Simulation summary

compound, space group, system, theory, "shortest Au–Zr separation, defect charge -3 [Å]", Au dopant offset from the lattice site at q = -3 [Å]
lead(II) zirconate (PbZrO₃), "Pbam, #55", "gold-for-lead substitution (AuPb), 4h Wyckoff site, 8 O neighbours, mean distance 2.73 Å", DFT (r2SCAN), 2.98, 0.91